First-principles data

* Al₄AsGa₂P₂Sb₃ in Pm: PW91 (remark: doubtful: it includes the strain energy of another functional's geometry) E_mix (ref. Ga₂Al₄As₃Sb₃ and Ga₂Al₄P₃Sb₃, both Pm) 2.372 meV/atom